DEVSIM, from AMSET on HSE06's bands run on mercury hydroxyfluoride (Hg(OH)F) [P2_12_12_1, No. 19] finished: on-current of the n-type transistor = 355 μA/μm
DEVSIM, from AMSET on HSE06's bands run on Pb2SeI2 [R-3m] finished: on-current of the n-type transistor = 505 μA/μm
DEVSIM, from AMSET on HSE06's bands run on ordered Hg0.5Cd0.5O [C2/m, No. 12] finished: on-current of the n-type transistor = 631 μA/μm